{"compound": "gas-phase dissociative ionization e⁻ + SnMe(vinyl) → SnMe + C2H3⁺ + 2 e⁻", "method": "B2GP-PLYP-D3(BJ)//ωB97X-D3(BJ)", "remark": "not checked against measurements", "thermochemical threshold Eth(0 K) [eV]": 11.39}
{"compound": "NH₂/NH-terminated amorphous Si₃N₄ (4.3 NH₂/nm², 4.3 NH/nm²)", "system": "reaction [C4H10O3Si]H* + Ru(EtCp)2 → [C4H10O3Si]Ru(EtCp)* + EtCpH (Ru(EtCp)2 = bis(ethylcyclopentadienyl)ruthenium) at a full inhibitor layer of butyltrihydroxysilane (bound by Si(nBu)(OH)3 + NH2* → SiC4H11O3* + NH3; 3.4 per nm²), less one molecule per cell,, 1.16 nm² surface unit cell, gas-phase pressure of 10 Pa", "method": "transition-state theory on rev-vdW-DF2//r2SCAN+rVV10", "remark": "not checked against measurements; its edge-sharing tetrahedra may be unusually reactive; one patch of a glass that a learned potential made; the product can fall back, so it assumes a further step that takes 1 s; the reference layer relaxed to a lower form; the slab has a lower form; with estimated vibrations", "common logarithm of the net per-site reaction rate in s⁻¹ at 150 °C, competition from other reactions ignored": -16.2, "common logarithm of the net per-site reaction rate in s⁻¹ at 250 °C, competition from other reactions ignored": -13.9, "common logarithm of the net per-site reaction rate in s⁻¹ at 350 °C, competition from other reactions ignored": -11.1}
{"compound": "aqueous Hf–N bond scission via acid hydrolysis with H₃O⁺ in a Hf(OH)₃-NHHf(OH)₃ cluster representing the oxidized surface of hafnium nitride", "system": "microsolvated by 3 additional H2O, c(etchant) = 1 mol/L, bond hydrolysis", "method": "ωB97M-V/SMD//B3LYP-D4", "remark": "this method missed its lab check; the change with temperature is unreliable; rough, as its top isn't a saddle; the metal has fewer neighbors than in many solids, so may react far more easily than its film; the metal may hold too few waters; ωB97M-V's barriers on metals are below measured ones; forms with a further bridge, which can be much lower, were left out", "Gibbs energy of activation at 80 °C taken as the largest increase from the reactants or any preceding minimum [kJ mol⁻¹]": 60.5, "lg(k/s⁻¹) per bond from Eyring theory at 80 °C and c(etchant) = 1 mol/L": 3.9, "Gibbs energy of activation at 160 °C taken as the largest increase from the reactants or any preceding minimum [kJ mol⁻¹]": 60.2, "lg(k/s⁻¹) per bond from Eyring theory at 160 °C and c(etchant) = 1 mol/L": 5.7}
{"compound": "amorphous TiO₂ with 4.1 OH per 100 Å² of surface", "system": "reaction O-H* + Ru(EtCp)2 → O-Ru(EtCp)* + EtCpH (Ru(EtCp)2 = bis(ethylcyclopentadienyl)ruthenium) at a full inhibitor layer of 3-hexyne (bound by hexyne + H* → C6H11*; 2.7 per nm²), less one molecule per cell,, A = 1.46 nm² per cell", "method": "rev-vdW-DF2//r2SCAN+rVV10", "remark": "not checked against measurements; one patch of a glass that a learned potential made", "energy of the adsorbed products relative to the separated reactants [eV]": 0.08}
{"compound": "amorphous oxide with a metal composition of In:Ga:Zn = 1:3:2", "system": "O atom (bonded to 2 Ga and 2 Zn; 3.98 Å from the defect) at an O vacancy holding two H (charge +2; as one H on metal and a hydroxyl; the missing O was bonded to 1 In, 1 Ga and 2 Zn; nearest metals Ga at 1.7 Å, Zn at 2.1 Å, Zn at 2.3 Å, In at 2.8 Å and Ga at 3.5 Å)", "method": "LAK on r2SCAN geometries", "remark": "such values missed their lab check; a learned potential made the glass", "electric quadrupole coupling constant C_Q of the O-17 nucleus [MHz]": 1.29}
{"compound": "gaseous W(CO)4(PH3)⁻", "system": "anion of: tetracarbonyl(phosphine)tungsten", "method": "ωB97M-V//ωB97X-D3(BJ)", "lowest-energy spin multiplicity": 2}
{"compound": "wurtzite AlN with Sb on 25% of the cation sites", "system": "stress-free, one quasi-random Al36Sb12N48 cell", "method": "r2SCAN+rVV10", "remark": "this method missed its lab check", "electromechanical coupling coefficient k_t² [%]": 0.1}
{"compound": "Ru(0001), with a quarter layer of O in hcp hollows (2×2)", "system": "surface Ru atom (bonded to O and 9 Ru, and to 2 C of the adsorbate; 0.9 Å below the adsorbate-free surface's top heavy atom) beside intact adsorbed CoCp(CO)2, coverage 0.99 per nm²", "method": "PBEsol ΔSCF on r2SCAN+rVV10 geometries", "remark": "its lab check passed, but had no case like this", "binding energy Eb of the ruthenium 3d5/2 level with respect to the Fermi energy after calibration to one experimental line [eV]": 280.19, "binding energy offset of the ruthenium 3d5/2 photoemission peak from the substrate's own peak [eV]": 0.20}
{"compound": "Al₃Sc", "space_group": "Pm3̄m", "system": "Cᵢ center", "method": "r2SCAN", "remark": "not checked against measurements", "relative formation energy of C (most stable site = 0) under extreme Al-rich conditions, at which a native defect forms at no energy cost [eV]": 0.00, "relative formation energy of C (most stable site = 0) under extreme Sc-rich conditions, at which a native defect forms at no energy cost [eV]": 0.00, "defect formation energy relative to the lowest-energy C site, with chemical potentials halfway between their extremes [eV]": 0.00}
{"compound": "calcium- and hafnium-codoped wurtzite AlN, with 8.33% and 8.33% of cation sites occupied, respectively", "system": "(0001) layer biaxially strained by -2%, one Al₄₀Ca₄Hf₄N₄₈ quasirandom cell, no configurational averaging", "method": "r2SCAN+rVV10", "remark": "not checked against measurements", "unit-cell edge length a [angstrom]": 3.139, "lattice constant c [angstrom]": 5.122}
{"compound": "Pd", "space_group": "Fm3̄m", "system": "Cᵢ migration", "method": "r2SCAN+rVV10 on rescaled r2SCAN geometries", "remark": "the same calculation in r2SCAN missed its lab check on diffusivities; run without spin, though r2SCAN would give the crystal moments", "migration barrier for 3D diffusion without ZPE correction [eV]": 1.26, "migration energy Em for three-dimensional diffusion including r2SCAN ZPE [eV]": 1.26}
{"compound": "hydroxylated (101) face of α-cristobalite (SiO₂) bearing 4.9 Q³ silanols per nm²", "system": "etch step (*O)3Si(OH) + H3PO4(g) → (*O)2Si(OH)(OPO(OH)2) + *OH (H3PO4 breaking the Si-O back bond), simulation cell of 1.63 nm²", "method": "transition-state theory on HSE06-D3(BJ)//r2SCAN+rVV10", "remark": "r2SCAN+rVV10 missed its lab check on barriers", "log₁₀[r(1 Torr, 250 °C)/s⁻¹] for reaction from the gas phase (r per free site)": -1.2, "log₁₀[r(1 Torr, 600 °C)/s⁻¹] for reaction from the gas phase (r per free site)": -1.0, "log₁₀ of the surface reaction rate constant k (s⁻¹) from the adsorbed state at 25 °C": -10.4, "log₁₀ of the surface reaction rate constant k (s⁻¹) from the adsorbed state at 250 °C": -0.7, "log₁₀ of the surface reaction rate constant k (s⁻¹) from the adsorbed state at 600 °C": 4.4}